formula; space group; case; theory; remark; principal ¹⁷O hyperfine value (smallest in size) [MHz]; principal ¹⁷O hyperfine value (middle in size) [MHz]; principal ¹⁷O hyperfine value (largest in size) [MHz]; core-polarization part of the isotropic ¹⁷O hyperfine coupling [MHz]
alpha-Al2O3; -; Mg_Al–Cu_i complex, charge -1, spin 1/2, about C3 symmetry, nucleus: O with 4 Al at 1.92 to 2.05 Å and 1 Cu at 2.18 Å, 3.9 Å from the atom with the most spin, mean of 3 alike; HSE06 hybrid DFT; this charge is never the stable one; -5.80; -6.15; -8.42; 0.03
monoclinic HfO2; #14; Ir_Hf defect, charge -2, spin 1/2, about C1 symmetry, nucleus: O with 1 Ir at 1.99 Å and 3 Hf at 2.11 to 2.25 Å, 1.99 Å from the atom with the most spin; HSE06 hybrid DFT; this charge is never the stable one; 1.49; 4.01; -25.8; 5.98